Calculated properties

## interstitial hydrogen near the interface between amorphous Al2O3 and the underlying amorphous In3GaZn2O8, 2.1 Å into the amorphous In3GaZn2O8 from interface 1, bonded to 1 O at charge +1, bonded to 1 In + 1 Zn at charge -1
HSE06 results
remark: one site in one model
net spin magnetic moment in charge state -1: 0.00 μB
shortest bond length of the H atom, to Zn, charge state -1: 1.706 Å
intrinsic atomic orbital charge, H atom, q = -1: -0.35 e

## S-site H in free-standing 1T-PtS2 single layer
HSE06 results
remark: such sites, shapes and spins missed their lab check
overall spin moment when the charge is +1: 0.0 μB
dNN(H–Pt), q = +1: 1.90 Å
Bader (QTAIM) charge of the H atom, q = +1: -0.17 e
overall spin moment when the charge is 0: 1 μB
dNN(H–Pt), q = 0: 1.59 Å
Bader (QTAIM) charge of the H atom, q = 0: -0.07 e

## scandium ad-atom on a single freestanding sheet of 2H-phase WS2
HSE06 results
remark: such sites, shapes and spins missed their lab check
overall spin moment when the charge is -1: 0.0 μB
dNN(Sc–S), q = -1: 2.29 Å
Δz of Sc above the outermost atomic plane (q = -1): 1.22 Å
Bader (QTAIM) charge of the Sc atom, q = -1: 1.48 e

## SiO2 on Si0.75Ge0.25(110) strained to Si, Si dangling bond (backed by three Si, a centre of the Pb family) with N in place of the Si near the interface, 0.8 Å into the Si0.75Ge0.25 from interface 2
HSE06 results
remark: one site in one model
net spin magnetic moment in charge state -2: 0.00 μB
shortest bond length of the N atom, to Si, charge state -2: 1.642 Å
intrinsic atomic orbital charge, N atom, q = -2: -1.12 e